Calculated properties

## monoclinic Sn$_5$Si$_4$C$_3$ (space group Pm)
r2SCAN results
volume: 20.3 Å³/atom

## cubic RhPt$_3$ (space group Pm$\bar{3}$m), biaxially strained by +1.2% in the (001) plane
PET-OMat-S (machine-learned potential) results
energy relative to the unstrained cell: 2.795 meV/atom
mean in-plane stress, positive in tension: 2.361 GPa

## W2CoAl3 (space group R-3m)
v2-sregTM results
density of states within about 0.2 eV of the Fermi level: 0.301 states/eV per atom

## monoclinic Ge$_4$Sn$_2$Te$_3$Se$_3$ (space group C2/m)
AM05 results
remark: doubtful: it includes the strain energy of another functional's geometry
energy of formation: -0.19 eV/atom

## monoclinic Ni$_8$Sb$_2$P (space group C2/m)
PET-OMat-S (machine-learned potential) results
shear modulus (Hill average): 47.89 GPa
Young's modulus (Hill average): 130.4 GPa
Poisson's ratio (Hill average): 0.361
longitudinal speed of sound in a polycrystal: 5.008 km/s
transverse speed of sound in a polycrystal: 2.334 km/s
elastic Debye temperature: 334.7 K

## rhombohedral Ti$_3$TaCo$_4$ (space group R$\bar{3}$m)
r2SCAN results
remark: doubtful: the cells may be in different spin or electronic states, so their differences needn't come from the stated change
energy of formation: -0.21 eV/atom

## rhombohedral ScRhH$_6$ (space group R$\bar{3}$m)
HSE06 results
calculated smallest direct gap: 1.367 eV

## rhombohedral PtZr$_3$S$_6$Se$_2$ (space group R$\bar{3}$m)
vdW-DF2 results
lowest optical phonon at the zone centre (negative if imaginary): -82.42 cm⁻¹